{"compound": "Pu3AlTl2O12", "space_group": "C2/m, no. 12", "method": "r2SCAN+U", "net magnetic moment μ [Bohr magnetons per atom]": 0.00}
{"compound": "AcH2F6", "space_group": "C2/m, no. 12", "method": "r²SCAN", "net magnetic moment μ [Bohr magnetons per atom]": 0.11}
{"compound": "PuSc3S4", "space_group": "R-3m, no. 166", "method": "r²SCAN", "net magnetic moment μ [Bohr magnetons per atom]": 0.70}
{"compound": "BiPtLa3", "space_group": "Cmcm, no. 63", "method": "r2SCAN+rVV10", "net magnetic moment μ [Bohr magnetons per atom]": 0.13}
{"compound": "SnScCa", "space_group": "Pnma, no. 62", "method": "r²SCAN", "net magnetic moment μ [Bohr magnetons per atom]": 0.33}
{"compound": "RuCo2ScB", "space_group": "P4/mmm, no. 123", "method": "r²SCAN", "net magnetic moment μ [Bohr magnetons per atom]": 0.38}
{"compound": "Ga5Co6Ti", "space_group": "Cmmm, no. 65", "method": "r²SCAN", "net magnetic moment μ [Bohr magnetons per atom]": 0.00}
{"compound": "Cu3FeP4O16", "space_group": "Pm, no. 6", "method": "r2SCAN+U", "net magnetic moment μ [Bohr magnetons per atom]": 0.00}
{"compound": "TaCe8S17", "space_group": "C2/m, no. 12", "method": "r²SCAN", "net magnetic moment μ [Bohr magnetons per atom]": 0.12}
{"compound": "MoPaPb2O6", "space_group": "C2/m, no. 12", "method": "r2SCAN+U", "net magnetic moment μ [Bohr magnetons per atom]": 0.00}
{"compound": "V3TaTe8", "space_group": "P-6m2, no. 187", "method": "r2SCAN+rVV10", "net magnetic moment μ [Bohr magnetons per atom]": 0.15}
{"compound": "MoPuEu2O6", "space_group": "C2/m, no. 12", "method": "r2SCAN+U", "net magnetic moment μ [Bohr magnetons per atom]": 2.00}
{"compound": "Zr5Co2Ga", "space_group": "I4/mcm", "method": "r²SCAN", "net magnetic moment μ [Bohr magnetons per atom]": 0.00}
{"compound": "AlZn2La3", "space_group": "P4/mmm, no. 123", "method": "r²SCAN", "net magnetic moment μ [Bohr magnetons per atom]": 0.06}
{"compound": "Rb2Mn(SO4)2·6H2O", "space_group": "P2_1/c, no. 14", "method": "r2SCAN+U", "net magnetic moment μ [Bohr magnetons per atom]": 0.16}
{"compound": "VAuLi2O2", "space_group": "P-3m1, no. 164", "method": "r²SCAN", "net magnetic moment μ [Bohr magnetons per atom]": 0.00}